DFT results

TaNi$_{2}$Al in P4/mmm, #123 | AM05 | cell volume per atom: 12.7 Å³ per atom